First-principles data

| Compound | System | Method | Remark | Initial-state adsorption energy Ead (negative for binding) [eV] | Product energy relative to the separated reactants [eV] | E(product) − E(separated reactants) at the best site found [eV] |
|---|---|---|---|---|---|---|
| OH-terminated amorphous SiO₂ (4.1 OH nm⁻²) | etch step (*O)3SiF + HBr(g) → (*O)2SiBrF + *OH (HBr breaking the Si-O back bond), cleavage of the 1.63 Å bond of the Si initially coordinated by F at 1.58 Å and O at 1.60, 1.61 and 1.63 Å, cell area 1.45 nm² | rev-vdW-DF2//r2SCAN+rVV10 | not checked against measurements; one patch of a glass that a learned potential made; one site of one small amorphous model; the reference surface relaxed to a lower form; the surface is metastable, as it has a lower form | -0.28 | -0.62 | -0.68 |